DFT results

Formula, Symmetry, System, Method, Remark, Result
ordered PtGe0.5Sn0.5, "Fdd2, #43", -, r²SCAN, -, density 12.98 g/cm³; mean distance to the nearest neighbour 2.605 Å; lattice constant a 10.86 Å; lattice constant b 13.85 Å; lattice constant c 7.913 Å
Sn7Ni2La3, "Cmmm, #65", uniaxial [010] strain of -0.8%, r²SCAN, doubtful, energy relative to the unstrained cell 0.635 meV/atom